DFT results

With DFT-r2SCAN, we obtain for the (110) WP surface (I4₁md) an electron work function of 4.71 eV.

With DFT-r2SCAN, we obtain for the (001) RbIrNbO₆ surface (P2) a surface energy σ of 0.93 J/m2.

Calculations on Ca₂InSb₁₃ (Fm3̄m) with r2SCAN+rVV10 yield a width of the photon-energy range with indefinite permittivity of 0.00 eV, a chroma of 4, a color coordinate L* of 94, a redness (a*) of 0.00, a yellowness (b*) of 4 and a lowest principal plasma energy of 4.69 eV.

Calculations on Sc3CuAl7Ge (Pmmm) with DFT-r2SCAN yield a bulk modulus B of 96 GPa.

With r2SCAN+rVV10, we obtain for ZrNb₂ (P3̄m1) a bulk modulus B of 140 GPa.

With Boltzmann equation in the hybrid HSE06, we obtain for Zn₂SnGeP₄ (I4̄) a relative coherence contribution to the lattice thermal conductivity at 300 K (BTE, HSE06) of 0.24 %, a κL anisotropy (max/min) at 300 K from the HSE06 phonon BTE of 1.00, a HSE06-BTE phonon thermal conductivity at 300 K, minimised over all directions of 32.75 W/(m·K), a mean phonon Γ/ω (HSE06, 300 K) of 0.6 % and an average lattice thermal conductivity at 300 K from the Boltzmann transport equation (HSE06) of 32.81 W/(m·K).

Calculations on the (110) InSn₂Cl₅ surface (I4/mcm) with r2SCAN+rVV10 yield a surface energy σ of 0.24 J/m2.

With DFT-PBEsol, we obtain for L12 MnPt₃ (Pm3̄m) a mean spin polarization of the phonon-limited electrical conductivity of 50 %, a phonon-limited current spin polarization P, maximized over direction of 50 %, a magnitude of the mean phonon-limited current spin polarization of 50 % and an intrinsic (phonon-limited) resistivity along the easy transport direction at 300 K of 7.65 micro-ohm cm.